First-principles data

We ran MACE-MPA-0+D3(BJ) (machine-learned potential) on ordered MgAl₀.₅Ga₁.₅O₄ (Cm, monoclinic) and found that its bulk modulus is 195 GPa.